Calculations on strontium magnesium nitride (SrMg$_{2}$N$_{2}$) (P$\bar{3}$m1, #164) with derived from first-order quasi-harmonic phonons in HSE06 (with r2SCAN's k-mesh correction) yield an adiabatic-to-isothermal elastic relaxation strength at room temperature with the HSE06 hybrid functional of 14.23 parts per thousand.